Computed values

TiMoAl4 (space group I-4m2), Mn substituting for Mo, 1 in 4 by HSE06 -> energy of substitution 0.07 eV
PtCo4(110) surface (space group I4/m, #87), 4.0 Å thick film by MEAM (force field) -> surface formation energy 2.75 J/m2
Bi2Ni(110) surface (space group Pa-3, #205), 6.9 Å thick film by vdW-DF3-opt1 (remark: doubtful: it includes the strain energy of another functional's geometry) -> surface formation energy 0.65 J/m2
InHgCuTe3(010) surface (space group Cm, #8), 6.7 Å thick film by HISS -> calculated Eg 1.67 eV